When the (11-20) facet of trigonal TlCdAsBr6 (space group #149) (3.5 Å slab) is calculated with HISS+SOC, the electron affinity is 4.2 eV.
We ran r²SCAN+D3(BJ) on a neutral In vacancy in Ti4InSbN2 (space group P-6m2) (32-atom cell, from the pure elements) and found that its formation energy is 2.5 eV.
We ran HSE06 on V_O^{×} (next to 1 Ir) in monoclinic K2IrO4 (space group #12) (periodic cell with 28 atoms) and found that its density of states within about 0.4 eV of the Fermi level is 0.108 states/eV per atom, its spin polarisation near the Fermi level is 94.09 % and its net spin moment of the cell is 6 μB.
We ran r²SCAN+rVV10 on P_C in cubic Mn4C (space group #221) (1 of 7 replaced) and found that its density of states within about 0.4 eV of the Fermi level is 0.762 states/eV per atom, its spin polarisation near the Fermi level is -37.15 %, its net spin moment of the cell is 98.19 μB and its largest spin moment on one atom is 4.167 μB.
We ran r²SCAN+rVV10 on the (11-20) facet of hexagonal CsPo (space group #194) (12.4 Å slab) (remark: doubtful: it includes the strain energy of another functional's geometry) and found that its surface energy is 0.3 J/m2.
When triclinic Pd9PtAl4 (space group #1) (pair in the middle configuration) is calculated with HSE06, the density of states within about 0.4 eV of the Fermi level is 0.263 states/eV per atom.
We ran optB88-vdW on the (110) surface of BaScZn2 (space group P4/mmm) (5.0 Å film) (remark: doubtful: it includes the strain energy of another functional's geometry) and found that its surface energy is 1.0 J/m2.
When Ti5VN3 (space group Cmmm) is calculated with LDA, the density of states within about 0.4 eV of the Fermi level is 0.567 states/eV per atom.
We ran r²SCAN on P_As^{×} in monoclinic InAl3P3As (space group #5) (48-atom host supercell, chemical potentials taken from the elemental phases) and found that its formation energy is -0.3 eV.
When V_Cu^{×} (site 2 of 3) in tetragonal Sr2Cu4AsSb3 (space group #115) (periodic cell with 30 atoms) is calculated with HSE06, the density of states within about 0.4 eV of the Fermi level is 0.283 states/eV per atom.
We ran PET-OMat-S (machine-learned potential) on monoclinic RbAg3Se2 (space group #12) and found that its formation energy is -0.4 eV/atom.
When the (010) facet of monoclinic Ag2MnCr2S6 (space group #12) (15.4 Å slab) is calculated with LDA, the largest spin moment on one atom is 3.164 μB.
We ran HSE06 on orthorhombic Ti2Rh5Si (space group #55) and found that its formation energy is -1.1 eV/atom.
We ran HSE06 on tetragonal AgFeAsO4 (space group #82) and found that its largest spin moment on one atom is 3.684 μB.
When trigonal Ca2MnBr6 (space group #162) is calculated with LDA, the largest spin moment on one atom is 4.272 μB.
We ran optB88-vdW on orthorhombic NbW6Mo (space group #65) and found that its density of states within about 0.4 eV of the Fermi level is 0.444 states/eV per atom.
When In2V2O7 (space group C2/m) is calculated with PBEsol, the largest spin moment on one atom is 0.767 μB.
We ran OFR2 on a neutral Y vacancy (site 1 of 2) in Y8Si5As (space group I-4) (28-atom cell) and found that its density of states within about 0.4 eV of the Fermi level is 0.374 states/eV per atom.
When rhombohedral SnSb2Te4 (space group #166) is calculated with LDA, the calculated gap between filled and empty levels is 0.000 eV.
When P_N (site 2 of 5) in tetragonal ordered Zr0.625Ti0.375N (space group #123) (doped with 6.25% phosphorus) is calculated with HSE06, the density of states within about 0.4 eV of the Fermi level is 0.309 states/eV per atom.
When a two-dimensional (2D) nanosheet of monoclinic BiSbS3 (space group #12) (2L) is calculated with vdW-DF2, the electron affinity is 5.5 eV.
When Br_Te (site 1 of 6) in trigonal Mg2HgZn3Te6 (space group #156) (1 of 18 replaced) is calculated with HSE06, the calculated widest gap near the Fermi level is 0.825 eV and the calculated gap between filled and empty levels is 0.000 eV.
When a neutral Sn vacancy (site 1 of 2) in ScAgSn2Se4 (space group P2/m) (32-atom cell) is calculated with HSE06, the calculated widest gap near the Fermi level is 0.741 eV and the calculated gap between filled and empty levels is 0.000 eV.
When triclinic W2Ru3Ni (space group #1) is calculated with r²SCAN, the density of states within about 0.4 eV of the Fermi level is 1.017 states/eV per atom.